DFT results

| formula | case | method | remark | result |
|---|---|---|---|---|
| amorphous SiO2 with a free OH density of 1.4 nm⁻² | etch step (*O)3Si(OH) + HF(g) + H2O(g) → (*O)3SiF + H2O(g) + H2O(g) (HF replacing OH, with H2O as the proton's relay), at the Si that starts bonded to O at 1.62, O at 1.64, O at 1.64 and O at 1.66 Å, whose 1.62 Å bond breaks, 1.45 nm² cell | HSE06-D3(BJ)//r2SCAN+rVV10 | one patch of a glass that a learned potential made; one site of one small amorphous model; other bonds change too; the surface is metastable, as it has a lower form | calculated thin-slab band gap including surface states after the reaction step and removal of any gaseous product 6.95 eV; vacuum-referenced energy of the slab's highest occupied state after reaction and desorption of any volatile product -8.97 eV; vacuum-aligned lowest unoccupied level of the product slab, free of gaseous products -2.02 eV |
| (2×1) Si(100) with one hydrogen atom chemisorbed on each atom of the surface dimers | etch step (*Si)2(*SiH)Si(NH2) + HCl(g) → (*Si)2SiCl(NH2) + *SiH2 (HCl breaking the Si-Si dimer bond), 1.18 nm² cell | HSE06-D3(BJ)//r2SCAN+rVV10 | its k-points omit Γ, so the gap may be too wide | calculated band gap of the thin slab before the reaction step, including surface states 2.10 eV; energy of the highest occupied state of the initial slab, referenced to vacuum -5.23 eV; LUMO level of the slab before the etch step (E_vac = 0) -3.12 eV; calculated transition-state bandgap of the thin slab with surface states 2.16 eV; calculated E_g of the thin slab with adsorbed products, surface states included 2.17 eV |